Task: estimate the HSE06 (relaxed in HSE06) result for interstitial hydrogen in amorphous indium hafnium zinc oxide (In:Hf:Zn = 3:1:2) (sample #5, 145 atoms) (remark: a learned potential made the glass; not checked against measurements; the RPA puts such levels lower in energy).
Answer: (+1/-1) CTL below the CBM (minimum-energy site for each charge, hydridic H only at -1) -0.59 eV and +1/-1 transition level depth below the conduction band edge, from the global-minimum site of each charge state -0.16 eV